First-principles data

Crystal & Space group & Case & Method & Remark & Result & measured \\
\hline
C1 Cr1 Mn1 Si2 Y2 & Cm, monoclinic & - & r2SCAN+SOC & - & orbital magnetic moment of chromium with spins along [0.01 0 1] -0.015 μB; orbital magnetic moment of manganese with spins along [0.01 0 1] 0.010 μB; Mn orbital magnetic moment (spin quantization axis along b) 0.010 μB & - \\
CaAu2Ge2 & I4/mmm & - & r²SCAN & - & unsigned quadrupole coupling constant (QCC) of Au 341 MHz; position of the highest-frequency peak in the gold NQR spectrum 170 MHz & - \\
In4 Ir1 Pt1 Sc2 & Amm2, orthorhombic & - & r²SCAN & - & electric field gradient V_zz at Ir 14.5 ×10²¹ V/m²; EFG asymmetry parameter η at the Ir site 0.28; unsigned quadrupole coupling constant (QCC) of Ir 286 MHz; position of the highest-frequency peak in the iridium NQR spectrum 145 MHz; electric field gradient V_zz at Pt 16.4 ×10²¹ V/m²; EFG asymmetry parameter η at the Pt site 0.13 & - \\
ferroelectric potassium dihydrogen phosphate & - & T = 300 K & r²SCAN & - & κ_L,b 2.5 W/m·K & KH2PO4 (tetragonal, I-42d): thermal conductivity 1.34 W/(m K) (in the basal plane, 315 K) \\
Cu3 O4 Si1 & I-42m, tetragonal & - & r²SCAN & - & reflectivity (450 nm) 9 %; reflectivity (550 nm) 7 %; reflectivity (633 nm) 7 %; reflectivity (650 nm) 7 % & - \\
Lu3Hf/SiO2 & - & - & r²SCAN & a learned potential made the glass; the effective work function missed its lab check & unrelaxed work of separation 2.924 J m⁻² & - \\
Ir1 K2 O6 Rb3 & C2/m, monoclinic & - & r²SCAN & - & unsigned quadrupole coupling constant (QCC) of Ir 203 MHz; position of the highest-frequency peak in the iridium NQR spectrum 102 MHz & - \\
Bi1 In1 Se2 & R3m, rhombohedral & - & r2SCAN+rVV10 & - & rms thermal displacement of Bi atoms parallel to c at 298 K 0.126 angstrom; square root of the mean-square displacement (MSD) of Bi along an axis normal to c at 298 K 0.106 angstrom; rms thermal displacement of In atoms parallel to c at 298 K 0.154 angstrom; square root of the mean-square displacement (MSD) of In along an axis normal to c at 298 K 0.156 angstrom; rms thermal displacement of Se atoms parallel to c at 298 K 0.121 angstrom; square root of the mean-square displacement (MSD) of Se along an axis normal to c at 298 K 0.108 angstrom & - \\
BeGeAs2 & I-42d & interstitial Ge & r2SCAN with HSE06 band edges & - & transition level ε(0/-1) measured from the VBM 1.24 eV; transition level ε(0/-1) measured down from the CBM 0.06 eV; transition level ε(-1/-2) measured from the VBM 1.27 eV; transition level ε(-1/-2) measured down from the CBM 0.02 eV & - \\
Cu2 La1 O2 Pu1 Se2 & P4mm, tetragonal & - & r²SCAN & - & shortest Pu–O bond length 2.33 angstrom; shortest La–O bond length 2.38 angstrom; shortest Cu–Se bond length 2.49 angstrom & - \\
Ca1 Se2 Sr1 & P4/nmm, tetragonal & Sr self-interstitial & r2SCAN+rVV10 with HSE06 band edges & further charges may be stable & transition level ε(+2/+1) measured down from the CBM 0.10 eV & - \\
Al1 Au2 Cu1 & C2/m, monoclinic & 197Au Mössbauer spectroscopy & r²SCAN & - & Mössbauer quadrupole splitting of gold -0.63 mm/s; electric field gradient V_zz at Au -5.27 ×10²¹ V/m²; EFG asymmetry parameter η at the Au site 0.89 & - \\
Cu2Al2TeS3 & C2 & holes & HSE06+SOC & - & thermopower at room temperature for a doping level of 1e+18 cm⁻³ 558 uV/K; thermopower at room temperature for a doping level of 1e+19 cm⁻³ 368 uV/K; thermopower at room temperature for a doping level of 1e+20 cm⁻³ 219 uV/K; thermopower at room temperature for a doping level of 1e+21 cm⁻³ 110 uV/K & - \\
SrCuNpS3 & Cmcm & - & r²SCAN & - & EFG asymmetry parameter η at the Sr site 0.94; electric field gradient V_zz at Cu -1.46 ×10²¹ V/m²; EFG asymmetry parameter η at the Cu site 0.61 & - \\
Ba3 Pt1 Sr2 & Immm, orthorhombic & - & r²SCAN & - & shortest Ba–Pt bond length 3.12 angstrom; first-neighbor distance r(Sr–Sr) 4.39 angstrom & - \\
Al1 Fe4 Hf3 & P4/mmm, tetragonal & - & r2SCAN+SOC & - & m_L(Al) with spins along the c direction -0.004 μB; μ_orb of Al (spins ∥ a) -0.005 μB & - \\
Au1 Ga1 S2 & Cc, monoclinic & 197Au Mössbauer spectroscopy & r²SCAN & - & Mössbauer quadrupole splitting of gold -4.92 mm/s; electric field gradient V_zz at Au -45.8 ×10²¹ V/m²; EFG asymmetry parameter η at the Au site 0.28 & - \\
tetragonal strontium zirconate & I4/mcm, tetragonal & Nb at the Zr position & r2SCAN with HSE06 band edges & The perfect crystal gains by a distortion that a defect or a carrier set off in another calculation, so it is probably unstable at 0 K, and these numbers are for the undistorted form & ZPL energy for hole capture by the 0 charge state 4.48 eV; structural relaxation energy after a defect of charge 0 captures a hole 0.96 eV; mean phonon energy ħω for hole capture at q = 0 85 meV; S (Huang–Rhys, lower bound) for h⁺ capture at q = 0 11.2; classical barrier for nonradiative hole capture in charge state 0 3.25 eV; free-to-bound emission peak (radiative hole capture, initial q = 0) 3.53 eV & - \\
interface of Ga0.25Al0.75N with Al0.8125In0.1875N, coherently strained to (0001)-oriented GaN & - & - & HSE06+SOC & this method failed a lab check: barrier for holes & band offset VBM(Al0.75Ga0.25N) − VBM(In0.1875Al0.8125N) -0.010 eV & - \\
Al2 Cr1 V5 & I4/mmm, tetragonal & - & r²SCAN & - & Weiss temperature θ_W 221 K & - \\
Mg1 Mn1 O12 P4 & C2/c, monoclinic & T = 600 K & r2SCAN+U & - & frequency at which the normalised accumulated lattice thermal conductivity reaches 50% 79 1/cm; frequency at which the normalised accumulated lattice thermal conductivity reaches 90% 1027 1/cm & - \\
zincblende GeSi & - & W at the Ge position & HSE06 & - & ZPL energy for hole capture by the -1 charge state 0.78 eV; structural relaxation energy after a defect of charge -1 captures a hole 0.12 eV; mean phonon energy ħω for hole capture at q = -1 42 meV; free-to-bound emission peak (radiative hole capture, initial q = -1) 0.66 eV; PL FWHM (300 K, hole capture, initial charge -1) 0.21 eV & - \\
27R-silicon carbide & - & n-type carriers & r2SCAN+SOC & - & thermopower at 900 K for a doping level of 1e+18 cm⁻³ -608 uV/K; thermopower at 900 K for a doping level of 1e+19 cm⁻³ -410 uV/K; thermopower at 900 K for a doping level of 1e+20 cm⁻³ -216 uV/K; thermopower at 900 K for a doping level of 1e+21 cm⁻³ -90 uV/K & - \\
LiMn2F7 & C2/c & - & r2SCAN+U shifted to the HSE06 gap & - & Δn(λ → ∞) 0.067; birefringence at a wavelength of 589 nm 0.079 & - \\